Calculated properties

We ran DFT (PBEsol) on Ti3Pt2PdZn2Al [Amm2] (remark: without LO-TO splitting) and found that its highest zone-center phonon is 345 cm⁻¹.

We ran PET-OMAD-S (machine-learned potential) on TiNbPdZn [P4mm] (remark: without LO-TO splitting) and found that its highest zone-center phonon is 252 cm⁻¹.

When Ca2GeS4 [Fddd] is calculated with DFT (PBEsol) (remark: without LO-TO splitting), the highest zone-center phonon is 403 cm⁻¹.

We ran PET-MAD-S 1.6 (machine-learned potential) on In3Al2PSb4 [R3m] (remark: without LO-TO splitting) and found that its highest zone-center phonon is 409 cm⁻¹.

We ran PET-OMAD-S (machine-learned potential) on Pb5S2SeTe2 [C2/m] (remark: without LO-TO splitting) and found that its highest zone-center phonon is 177 cm⁻¹.

We ran PET-OMat-S (machine-learned potential) on ScCo4Sn2Ge4 [I-42m] (remark: without LO-TO splitting) and found that its highest zone-center phonon is 313 cm⁻¹.

When PdAu2Cu2Zn2 [C2/m] is calculated with DFT (PBEsol) (remark: without LO-TO splitting), the highest zone-center phonon is 195 cm⁻¹.

We ran r2SCAN meta-GGA on Y5CN4 [R-3m] (remark: without LO-TO splitting) and found that its highest zone-center phonon is 565 cm⁻¹.

We ran r2SCAN meta-GGA on BaPdSbO6 [P312] (remark: without LO-TO splitting) and found that its highest zone-center phonon is 643 cm⁻¹.

When GaAl4N2P3 [I-4m2] is calculated with DFT (PBEsol) (remark: without LO-TO splitting), the highest zone-center phonon is 579 cm⁻¹.

When Hg2Zn3Te5 [I-4m2] is calculated with PET-OMAD-S+D3(BJ) (machine-learned potential) (remark: without LO-TO splitting), the highest zone-center phonon is 199 cm⁻¹.

When Sc4PtNi2Au [R-3m] is calculated with SevenNet-0 (machine-learned potential) (remark: without LO-TO splitting), the highest zone-center phonon is 174 cm⁻¹.

When In5PAs4 [Imm2] is calculated with DFT (PBEsol) (remark: without LO-TO splitting), the highest zone-center phonon is 310 cm⁻¹.

We ran PET-MAD-S 1.6+D3(BJ) (machine-learned potential) on CsMgTlCl6 [P312] (remark: without LO-TO splitting) and found that its highest zone-center phonon is 296 cm⁻¹.

When Pd13Si2 [P-1] is calculated with MACE-MPA-0 (machine-learned potential) (remark: without LO-TO splitting), the highest zone-center phonon is 332 cm⁻¹.

We ran DFT (PBEsol) on La6In2N [Fm-3m] (remark: without LO-TO splitting) and found that its highest zone-center phonon is 317 cm⁻¹.

When Ag2HgGeS3Se [Cm] is calculated with DFT (PBEsol) (remark: without LO-TO splitting), the highest zone-center phonon is 358 cm⁻¹.

When Cu3Al4 [R3m] is calculated with EAM (force field) (remark: without LO-TO splitting), the highest zone-center phonon is 322 cm⁻¹.

When HfTiNi2 [R-3m] is calculated with PET-OMat-S (machine-learned potential) (remark: without LO-TO splitting), the highest zone-center phonon is 250 cm⁻¹.

When Sc2InGa2N5 [C2/m] is calculated with PET-OMat-S (machine-learned potential) (remark: without LO-TO splitting), the highest zone-center phonon is 583 cm⁻¹.

When BaAl2S4 [P4/nbm] is calculated with DFT (PBEsol) (remark: without LO-TO splitting), the highest zone-center phonon is 512 cm⁻¹.

When Ge4C [R-3m] is calculated with PET-MAD-S 1.6 (machine-learned potential) (remark: without LO-TO splitting), the highest zone-center phonon is 649 cm⁻¹.

We ran DFT (PBEsol) on Sc5ZrRh6 [Cmmm] (remark: without LO-TO splitting) and found that its highest zone-center phonon is 304 cm⁻¹.

When Ca2NiC2 [P-3m1] is calculated with r2SCAN meta-GGA (remark: without LO-TO splitting), the highest zone-center phonon is 1441 cm⁻¹.